Fe<sub>2</sub>PCl [P4mm], 2D slab, 2 layers
functional: DFT-LDA
remark: doubtful
work function: 3.86 eV

TaSiC<sub>2</sub> [P3m1], (11-20)-oriented surface, 4.8 Å film
functional: GGA-PBEsol
work function: 4.33 eV